First-principles data

- Li2O2 (P-62m): r²SCAN energy of formation -1.51 eV/atom; vs experiment: Li2O2 (P63/mmc): formation enthalpy -634.3 kJ/mol (298.15 K)
- VGdO3 (Pnma): r²SCAN+U highest mode slope 4.6 cm-1/GPa, highest mode Gruneisen parameter 1.36, least Gruneisen parameter of modes from 50 cm-1 0.62, bulk modulus 195 GPa
- Ti2NiO5 (Cmcm), at T = 600 K: r²SCAN+U cubic forces at classical thermal displacements percent of harmonic 20, four phonon percent of heat carrying phonons scattering 13, tunnelling percent of conductivity 21
- Ba3AlB3O9 (R-3), at T = 600 K: r²SCAN median free path (heat carriers) 21 nm, median speed (heat carriers) 2.8 km/s, median lifetime (heat carriers) 6.0 ps